Computed values

Compound; Space group; System; Theory; Remark; Result
chalcopyrite AgInS2; I-42d; (110) surface, 4.2 Å film; PET-OMAD-S (machine-learned potential); -; surface formation energy 0.34 J m-2
AsGaIn4P4; Cm; neutral phosphorus vacancy defect (site 2 of 4), 30 atoms per supercell; PBE; -; "average outward displacement of the defect's nearest neighbors -0.251 Å; maximum host-atom displacement Δr_max 0.556 Å"
Bi5GaIn4 (100) surface; I-4m2; film thickness 4.8 Å; PBE; -; EA 3.86 eV
HfO6Sr2Ti (100) surface; I4/m; film thickness 5.5 Å; MACE-MPA-0 (machine-learned potential); -; surface formation energy 0.87 J m-2
Ti2V2Si3Ge; Fmm2; -; PET-OMat-S (machine-learned potential); -; bulk modulus B0 142 GPa
AlBN2; Cm; (010) surface, 5.3 Å film; HSE06@PBE; -; calculated band gap Eg 3.21 eV
Ba6SiGeI4; Fdd2; (010) surface, 7.1 Å film; PW91; doubtful: it includes the strain energy of another functional's geometry; surface formation energy 0.30 J m-2
MnTe; P-3m1; Fe substituting for Mn, 1 in 18; PBEsol; -; "density of electronic states g(E) within roughly 0.4 eV on either side of the Fermi level 0.546 states/eV per atom; spin polarisation near the Fermi level 10.78 %; largest atomic spin magnetic moment 3.742 μ_B"
C15 Zn2Zr; -; molybdenum-for-zirconium substitution, 1-in-8 replacement; PBE; doubtful; density of electronic states g(E) within roughly 0.4 eV on either side of the Fermi level 0.834 states/eV per atom
Ag2AuInO2; P21/m; -; PBE; doubtful: the cell and its end members may not have kept one structure; excess enthalpy over a mechanical mixture of Pmma InAu3O2 and Pmma InAg3O2 -25.17 meV/atom
rhombohedral bismuth selenide; -; 2D form, N = 2 layers; PBE+D3(BJ); -; energy of cleavage 0.41 J m-2
AlGaO3 (11-20) surface; R3m; film thickness 6.2 Å; PBEsol; -; surface formation energy 1.50 J m-2